compound, space group, case, theory, remark, result
HfNb2C3 (10-10) surface, P-3m1, film thickness 11.0 Å, LDA, doubtful: it includes the strain energy of another functional's geometry, surface energy 3.94 J/m²
CsTl2NbTe4 (100) surface, I-42m, film thickness 20.5 Å, PBEsol, -, calculated band gap 1.18 eV
α-quartz GeO2, P3121, "(10-11) surface, 10.3 Å film", r2SCAN+D3(BJ), -, electron affinity 6.41 eV
Co2WSi2, I4/mmm, "Nb_W defect, substitution level 1/5", BEEF-vdW, "doubtful: the average over energy may be far from the value at the Fermi level itself, and can even change the other way", density of states within about 0.4 eV of the Fermi level 0.675 states/eV per atom